Q: What does hybrid DFT (HSE06) give for the point defect Zn_Ba in ZnBaAsF (space group P4/nmm, no. 129)?
A: The acceptor ionization energy (0/-1) is 0.87 eV, the (0/-1) charge transition level below the CBM is 0.14 eV, the (-1/-2) charge transition level above the VBM is 0.99 eV and the (-1/-2) charge transition level below the CBM is 0.02 eV.

Task: estimate the r²SCAN with HSE06 band edges result for Mg on Cu's site in AgCu2SbS4 (space group I-42m) (in the growth that favours it most) (remark: further charges may be stable).
Answer: energy of defect formation with the Fermi level at the gap centre 0.53 eV